- hexagonal Al1 Ga1 Sc1 (P-6m2, #187), Ta on the Sc site (TaSc), on 1 of 12 sublattice sites: DFT-HSE06 (remark: doubtful) substitution energy 1.73 eV
- tetragonal Cu5 Rh4 (I4/mmm, #139), Ni on the Cu site (NiCu) (next to 4 Cu and 8 Rh), on 1 of 15 sublattice sites: SevenNet-0 (machine-learned potential) substitution energy -0.10 eV
- hexagonal Co12 Mo2 Ti1 W1 (P-6m2, #187), Pb on the Mo site (PbMo), on 1 of 6 sublattice sites: r2SCAN+SOC (remark: doubtful: it includes the strain energy of another functional's geometry) substitution energy 2.70 eV
- orthorhombic magnesium tin nitride, Nb on the Sn site (NbSn), on 1 of 8 sublattice sites: DFT-HSE06 (remark: doubtful: it includes the strain energy of another functional's geometry) substitution energy -1.77 eV
- PdNi2Si3 (P4mm), Sn substituting for Si (site 1 of 6), 1 in 24: MACE-MPA-0 (machine-learned potential) substitution energy 1.11 eV
- tetragonal Ag1 Ti2 (I4/mmm, #139), Si on the Ti site (SiTi), on 1 of 18 sublattice sites: SCAN+rVV10 (remark: doubtful: it includes the strain energy of another functional's geometry) substitution energy -0.52 eV
- CaScAu4 (P4/mmm), Pt substituting for Au (next to 5 Au, 4 Ca and 1 Sc), 1 in 16: BEEF-vdW substitution energy 0.02 eV
- rhombohedral Au1 Pd3 Sb6 Sn2 (R-3, #148), Cu on the Pd site (CuPd), on 1 of 6 sublattice sites: r2SCAN+rVV10+SOC (remark: doubtful: it includes the strain energy of another functional's geometry) substitution energy 1.31 eV
- NaLaTl2I6 (R3), Cd substituting for Na, 1 in 4: DFT-HSE06 (remark: doubtful: a missing or small moment may come from starting with too little spin, or none) substitution energy 2.80 eV
- cubic hafnium(IV) nitride, Bi on the Hf site (BiHf), on 1 of 12 sublattice sites: r2SCAN+rVV10 (remark: doubtful: it includes the strain energy of another functional's geometry) substitution energy 8.50 eV
- trigonal N2 Se1 Th2 (P-3m1, #164), S on the Se site (SSe), on 1 of 6 sublattice sites: DFT-r2SCAN substitution energy -0.32 eV
- orthorhombic Cu1 Ge4 Ir3 Sr2 (C222, #21), Al on the Ge site (AlGe) (site 1 of 3), on 1 of 12 sublattice sites: DFT-r2SCAN substitution energy -0.52 eV
- tetragonal Hf3 Si2 (P4/mbm, #127), Mo on the Si site (MoSi), on 1 of 12 sublattice sites: DFT-HSE06 substitution energy 3.64 eV
- MgTiGa2 (P4/mmm), Al substituting for Mg, 1 in 8: SevenNet-0 (machine-learned potential) substitution energy -0.50 eV
- rhombohedral palladium monotelluride (R-3m, #166), Se on the Te site (SeTe), on 1 of 14 sublattice sites: PET-MAD-S 1.6 (machine-learned potential) (remark: doubtful: it includes the strain energy of another functional's geometry) substitution energy 0.18 eV
- RhNiAl2 (P4/mmm), Si substituting for Al (site 1 of 2), 1 in 12: DFT-HSE06 (remark: doubtful: it includes the strain energy of another functional's geometry) substitution energy 0.84 eV
- pyrite-type platinum diphosphide, As on the P site (AsP), on 1 of 32 sublattice sites: PET-OMat-S (machine-learned potential) substitution energy 0.46 eV
- GaTaO4 (Cmmm), S substituting for O (next to 1 Ga and 2 Ta), 1 in 16: r2SCAN+D3(BJ)-ATM substitution energy 4.33 eV
- GaAl4BN6 (P3), O substituting for N (site 1 of 4), 1 in 18: MACE-MPA-0+D3(BJ) (machine-learned potential) substitution energy -2.48 eV
- delafossite silver gallium oxide (R-3m, #166), Fe on the Ga site (FeGa), on 1 of 13 sublattice sites: DFT-r2SCAN substitution energy 1.34 eV
- tetragonal Mg1 O4 V2 (I4<sub>1</sub>/amd, #141), Ru on the vanadium site (Ru<sub>V</sub>), on 1 of 8 sublattice sites: DFT-r2SCAN (remark: doubtful: the reference from which the result counts may be unsound) substitution energy 3.92 eV
- Ti3Sn (Pm-3m), In substituting for Sn, 1 in 8: vdW-DF2 substitution energy 0.39 eV
- rhombohedral BiAlO3 (R3c), Te substituting for Al, 1 in 8: DFT-r2SCAN substitution energy 9.87 eV
- orthorhombic gold monoiodide (Fddd, #70), Br on the I site (BrI), on 1 of 16 sublattice sites: MACE-MPA-0 (machine-learned potential) (remark: doubtful: it includes the strain energy of another functional's geometry) substitution energy -0.10 eV
- trigonal Si1 Ta1 Ti1 (P31m, #157), Ge on the Si site (GeSi) (6-fold site), on 1 of 9 sublattice sites: PET-OMat-S (machine-learned potential) substitution energy 0.44 eV
- monoclinic ordered In<sub>0.125</sub>Ga<sub>0.5</sub>Al<sub>0.375</sub>As (Pm, #6), Si on the Ga site (SiGa) (site 4 of 4), on 1 of 16 sublattice sites: DFT-PBEsol (remark: doubtful) substitution energy 1.08 eV
- LiSrBi (Pnma), Na substituting for Sr, 1 in 8: BEEF-vdW substitution energy 1.35 eV
- trigonal As2 Hf6 Pd1 (P31m, #157), Zr on the Hf site (ZrHf) (4-fold site), on 1 of 18 sublattice sites: SOGGA substitution energy 0.00 eV
- rhombohedral Co3 Ge1 Y2 (R-3m, #166), Sc on the Y site (ScY), on 1 of 8 sublattice sites: r2SCAN+SOC substitution energy -0.39 eV
- fergusonite lanthanum niobate, Au on the Nb site (AuNb), on 1 of 4 sublattice sites: MS1 (remark: doubtful: the cells may differ in a second way, such as a distortion that only some of them made, so their differences needn't come from the stated change) substitution energy 11.97 eV
- Sc4Hf3TaN8 (R-3m), O substituting for N (next to 3 Hf and 3 Sc), 1 in 16: DFT-r2SCAN substitution energy -1.48 eV
- rhombohedral Al1 La2 Pt1 (R3m, #160), Sn on the Al site (SnAl), on 1 of 8 sublattice sites: PET-OMAD-S (machine-learned potential) (remark: doubtful: it relaxed to a cell whose proportions differ from the given one's by over 8%) substitution energy -0.26 eV